Calculated properties

r²SCAN+rVV10 predicts that RbTlSe (R3m) has a K0 of 19 GPa.

HSE06 predicts that Sr4Sb2Se (Pbam) has a Nv*K* (electrons, HSE06) of 1, a me* (HSE06, lightest direction) of 0.14 m_e, a HSE06 conduction-band effective mass in the heavy-mass direction of 0.58 m_e, a smallest HSE06-calculated vertical energy difference between the electron band and the next band near the CB edge of 0.60 eV, an assured electron Fermi-surface complexity factor Nv*K* at the HSE06 level of 1 and an assured conduction-band density of states effective mass at the HSE06 level of 0.25 m_e.

r²SCAN+U predicts that Cu2FeAlO4 (P-3m1) has a maximum local magnetic moment of 3.97 μB, a spontaneous magnetization of 0.00 T and an E(lowest non-FM order) − E(FM) of -3 meV per magnetic atom.

r²SCAN+U predicts that FeTi2NbO8 (Amm2) (remark: without LO-TO splitting) has a highest-frequency Γ mode without LO–TO splitting of 827 cm^-1.

r2SCAN gives the (101) facet of Cu5HgSn2Te4Se4 (P-42m) an electron work function of 5.06 eV.

r2SCAN gives Cu3MoO6 (Pa-3) a magnetization M of 0.00 μ_B/atom.

r2SCAN predicts that the (111) facet of L12 PtCu3 has an electron work function of 4.98 eV.

HSE06 gives monoclinic VTe2 (C2/m) a theoretical E_gap of 0.00 eV.